compound & symmetry & case & functional & remark & result \\
\hline
(10$\bar{1}$0)-oriented intermetallic SrZn$_2$ surface & P6$_3$/mmc & 15.0 Å thick & DFT (r2SCAN) & - & workfunction 2.42 eV \\
Ga$_8$PAs$_6$Sb & Pm & neutral antisite phosphorus on the gallium sublattice (site 7 of 8), 32 atoms per supercell, pure elements as reference & DFT (r2SCAN) & doubtful & formation enthalpy 2.62 eV \\
intermetallic Ti$_3$Sn & Pm$\bar{3}$m & gadolinium substituting for titanium, on 1 of 24 sublattice sites & rev-vdW-DF2+U & - & DOS near E$_F$ (about ±0.4 eV) 1.432 states/eV per atom; electron spin polarization in an energy window around E$_F$ 0.67 %; total spin magnetic moment of the cell 6.999 μ_B; largest atomic spin magnetic moment 6.995 μ_B \\
Ta$_4$CoP (tantalum cobalt phosphide) & P4/mcc & (101) facet, 5.7 Å thick & r²SCAN+rVV10 & doubtful: it includes the strain energy of another functional's geometry & surface formation energy 3.00 J/m² \\
intermetallic Ca$_2$Pt$_3$InGa$_4$ & C222 & zinc substituting for gallium (site 1 of 3), on 1 of 12 sublattice sites & hybrid DFT (HSE06) & doubtful: it includes the strain energy of another functional's geometry & energy of substitution 0.39 eV \\
Mn3FeSn2F12 & C2 & - & hybrid DFT (HSE06) & - & calculated E$_g$ 3.35 eV \\
(010)-oriented InGa$_3$P$_2$As$_2$ surface & Cm & 8.0 Å thick & BLYP+D3 & - & valence band maximum below the vacuum level 4.81 eV \\
MnFe3PtPd & - & (110) film, about 8 Å thick (on the ordered crystal's own axes) & DFT (r2SCAN) & - & net magnetic moment μ 2.31 μB per atom \\